crystal  space group  functional  result  experimental value
HfCoSi2  Immm  DFT-r2SCAN  nearest neighbours (Co–Si) 2.30 Å; nearest neighbours (Si–Si) 2.31 Å; nearest neighbours (Hf–Si) 2.63 Å  -
InSiO3  P-31m  DFT-r2SCAN  bulk over shear modulus 2.39; longitudinal sound speed 6.61 km/s; transverse sound speed 3.43 km/s; mean sound speed 3.84 km/s; Debye temperature 482 K; minimum lattice thermal conductivity 1.3 W/(m K)  -
HfGa2Al6  C2/m  DFT-r2SCAN  width of hyperbolic range 0.00 eV; mean interband ε2 from 800 to 2500 nm 74  -
HgCdBr4  P-4m2  r2SCAN+rVV10  electron mass (in the ab plane) 0.31 m_e; electron mass (along c) 0.37 m_e  -
rutile ZnF2  P42/mnm  DFT-r2SCAN  bulk over shear modulus 3.12; longitudinal sound speed 5.80 km/s; transverse sound speed 2.75 km/s; mean sound speed 3.09 km/s; Debye temperature 408 K; minimum lattice thermal conductivity 1.2 W/(m K)  longitudinal speed of sound 5.643 km/s (rutile, 296 K, isotropic Hill average from single-crystal elastic constants, ultrasonic pulse), transverse speed of sound 2.82 km/s (rutile, 296 K, isotropic Hill average from single-crystal elastic constants, ultrasonic pulse), Debye temperature 416.7 K (rutile, 296 K, from elastic constants, from Hill average sound velocities at room temperature, ultrasonic pulse)
CuV4S8  F-43m  DFT-r2SCAN  absorption of a small sphere in water (400 to 700 nm) 13 μm²/μm³; absorption of a small sphere in water (700 to 1350 nm) 5.2 μm²/μm³  -
CaLaRh2As2  Imm2  DFT-r2SCAN  electrons per atom (filled shells, As 4s) 1.6; band centre from the Fermi level (filled shells, As 4s) -11.34 eV; electrons per atom (filled shells, As 4p) 3.8; band centre from the Fermi level (filled shells, As 4p) -3.45 eV  -
Tl2PdBr3Cl  Amm2  r2SCAN+rVV10 shifted to the HSE06 gap  refractive index at 589 nm (along a) 2.05; refractive index at 589 nm (along b) 2.30; refractive index at 589 nm (along c) 2.29  -
Pt7Ga3  C2/m  DFT-r2SCAN  shear modulus 57.9 GPa; Young's modulus 160 GPa; Poisson ratio 0.38; density 17.5 g/cm³; hydrostatic bulk modulus 220 GPa; universal anisotropy index 0.19  -
C9H14N2O2S  P-1  r2SCAN+rVV10  electron density of states mass 3.8 m_e; effective density of conduction states at 300 K 1.9e+20 per cm³; distance to the next conduction band 0.30 eV; hole mass 6.5 m_e; hole density of states mass 8.3 m_e; effective density of valence states at 300 K 6e+20 per cm³  -
C24H16CoN10Se2  P-1  r2SCAN+rVV10  volume 11.0 Å³/atom  -
CsMnCrF6  P312  r2SCAN+U  energy above hull 38 meV/atom; density 3.52 g/cm³  CsMnCrF6 (cubic, Fd-3m): density 4.086 g/cm³ (X-ray density)